## a free-standing (101) film of 6 cation layers cut from tetragonal (P42/nmc) ZrO2, indexed on a 3.6 × 3.6 × 5.2 Å cell, bare, doped with 2 Al for Zr and 1 O vacancy per 45 Å² cell, dopants in the outermost cation layer
r²SCAN+rVV10 results
remark: not checked against measurements
site-averaged aluminum effective coordination number: 4.35
avg. bond length (Al): 1.825 Å
mean Bader charge q_B of aluminum: 2.48 e
minimum Al–Al separation: 2.81 Å
smallest separation between aluminum and a vacant oxygen site: 2.59 Å
mean change in the vectors of bonds distant from the dopant sites: 0.03 Å

## adsorbed SiIN(CH3)2 on Si–Ti-terminated C54-TiSi2(131) (lattice constants ordered a < b < c)
rev-vdW-DF2 results
remark: this method missed its lab check; a bond is so stretched that an adsorbate may be little more than its pieces; some starts fell apart, so it may be short-lived
E_f vs. CH4(g), NH3(g), SiH4(g), HI(g) and H2(g): -1.93 eV